Q: What does r²SCAN+rVV10 with HSE06 band edges give for R-3m KDyS2(0001) on Pnnm Bi2O2S(021) (remark: 4f levels left out; this method missed its lab check)?
A: The E_c(KDyS₂) - E_c(Bi₂O₂S) is 2.69 eV.

Task: estimate the r²SCAN+rVV10 with HSE06 band edges result for a film of PbS(110) [Fm-3m] on Ge₃N₄(10-10) [P31c] (remark: this method missed its lab check).
Answer: E_c(PbS) - E_c(Ge₃N₄) -2.81 eV

Task: estimate the r²SCAN+rVV10 with HSE06 band edges result for a film of CaF₂(111) [Fm-3m] on GeSb₂Te₄(0001) [R-3m] (remark: this method missed its lab check).
Answer: E_c(CaF₂) - E_c(GeSb₂Te₄) 3.79 eV

Q: What does r²SCAN+rVV10 with HSE06 band edges give for a film of SiGe(110) [F-43m] on ZnS(110) [F-43m] (remark: not checked against measurements)?
A: The E_c(SiGe) - E_c(ZnS) is -0.23 eV.

Task: estimate the HSE06 result for I-42d MgGeP2(001) on P-4m2 AlInP2(001) [zincblende (100)], fit 2 (remark: not checked against measurements).
Answer: E_c(MgGeP₂) - E_c(AlInP₂) -0.10 eV

Task: estimate the r²SCAN+rVV10 with HSE06 band edges result for a film of Bi₄Ge₃O₁₂(110) [I-43d] on CdSe(110) [F-43m] (remark: this method missed its lab check).
Answer: E_c(Bi₄Ge₃O₁₂) - E_c(CdSe) 1.59 eV

Task: estimate the r²SCAN+rVV10 with HSE06 band edges result for a film of InGaP₂(001) [P-4m2] [zincblende (100)] on MgGeP₂(001) [I-42d] (remark: this method missed its lab check).
Answer: E_c(InGaP₂) - E_c(MgGeP₂) -0.01 eV

Task: estimate the r²SCAN+rVV10 with HSE06 band edges result for a film of AgCoO₂(0001) [P6₃/mmc] on BaAl₂O₄(0001) [P6₃22] (remark: this method missed its lab check).
Answer: E_c(AgCoO₂) - E_c(BaAl₂O₄) -0.18 eV

Task: estimate the r²SCAN+rVV10 with HSE06 band edges result for Pbca PdSe2(001) on P-43n Ag3PO4(100).
Answer: E_c(PdSe₂) - E_c(Ag₃PO₄) -0.26 eV

Q: What does r²SCAN+rVV10 with HSE06 band edges give for a film of PbSe(110) [Fm-3m] on Gd₃Ga₅O₁₂(110) [Ia-3d] (remark: 4f levels left out; this method missed its lab check)?
A: The E_c(PbSe) - E_c(Gd₃Ga₅O₁₂) is -2.16 eV.

Task: estimate the r²SCAN+rVV10 with HSE06 band edges result for Fm-3m PbTe(100) on C2/m Al2O3(100) (remark: this method missed its lab check).
Answer: E_c(PbTe) - E_c(Al₂O₃) -3.15 eV

Task: estimate the r²SCAN+rVV10 with HSE06 band edges result for a film of Bi₁₂SiO₂₀(110) [I23] on Si(111) [Fd-3m].
Answer: E_c(Bi₁₂SiO₂₀) - E_c(Si) 0.27 eV

Q: What does r²SCAN+rVV10 with HSE06 band edges give for a film of SrMg₂Sb₂(0001) [P-3m1] on PbClF(001) [P4/nmm] (remark: this method missed its lab check)?
A: The E_c(SrMg₂Sb₂) - E_c(PbClF) is 0.82 eV.

Task: estimate the r²SCAN+rVV10 with HSE06 band edges result for a film of CaGeN₂(101) [I-42d] on TlI(010) [Cmcm] (remark: this method missed its lab check).
Answer: E_c(CaGeN₂) - E_c(TlI) 1.44 eV

Task: estimate the r²SCAN+rVV10 with HSE06 band edges result for Cmc21 HfGeTe4(010) on Pnma SnS(100) (remark: this method missed its lab check).
Answer: E_c(HfGeTe₄) - E_c(SnS) -0.39 eV

Q: What does r²SCAN+rVV10 with HSE06 band edges give for a film of BaZrN₂(001) [P4/nmm] on Pb₂ZrTiO₆(110) [I4mm] [perovskite (100)] (remark: this method missed its lab check)?
A: The E_c(BaZrN₂) - E_c(Pb₂ZrTiO₆) is -0.42 eV.